DFT results

We ran HISS on a Si dangling bond (backed by three N) near the interface of Si3N4 on the polar faces of Al0.25Ga0.75N (1.0 Å into the amorphous Si3N4 from interface 2, the N face, (000-1), of Al0.25Ga0.75N against Si3N4, total charge 0, reaction: Si• + HF → Si-F + H) (remark: one path at one site in one model; the released atom ends up bonded, not free; not checked against measurements) and found that its ETS relative to neutral DB + HF(g) is -0.36 eV and its reaction energy at infinite separation of reactants and products is -0.82 eV.

We ran LC-ωPBE on a Si dangling bond (backed by three Si) near the interface of HfSiO4 on Si(001) (0.6 Å into the Si from interface 1, the upper (001) face of Si against HfSiO4, total charge 0, reaction: Si• + HF → Si-F + H) (remark: one path at one site in one model; the released atom ends up bonded, not free; more than one step, with one saddle converged; not checked against measurements) and found that its ETS relative to neutral DB + HF(g) is 0.90 eV.

We ran RPBE on a Si dangling bond (backed by three Si, a centre of the Pb family) near the interface of Si₂N₂O on (001)-oriented Si (0.8 Å into the Si from interface 1, total charge 0, reaction: Si• + HF → Si-F + H) (remark: one path at one site in one model; the released atom ends up bonded, not free; an end point may not be fully relaxed; not checked against measurements) and found that its ETS relative to neutral DB + HF(g) is 1.54 eV, its final-state energy on the reaction path, measured from the unreacted neutral dangling bond and isolated HF is 0.02 eV and its reaction energy at infinite separation of reactants and products is 0.97 eV.

When an As dangling bond backed by one As atom, one Ga atom and one In atom near the Al₂O₃ interface with the As-terminated (001) face of In₀.₅Ga₀.₅As (1.4 Å into the In0.5Ga0.5As from interface 2, the lower As-terminated (001) face of In0.5Ga0.5As against Al2O3, total charge 0, reaction: among the atoms of As• + HF, a step that breaks As-H and forms As-H) is calculated with r2SCAN meta-GGA (remark: one path at one site in one model; a more direct path may be much lower; more than one step, with one saddle converged; not checked against measurements), the ETS relative to neutral DB + HF(g) is 0.49 eV.